Crystal	Symmetry	Method	Calculated band gap Eg [eV]
Cd8Mg2SeSTe8	P1	HSE06	1.70
W5Ti	C2/m, No. 12	HSE12s	0.00
BiSn2Cu6Sb	P-6m2, No. 187	PBEsol	0.00
Al3Ga5P6As2	Cm, No. 8	B1WC	2.23